AlZr₂Sc in P4/mmm was studied in r2SCAN, where its minimum Sc–Al interatomic distance equals 3.10 Å and its Zr–Zr nearest-neighbor distance equals 3.10 Å.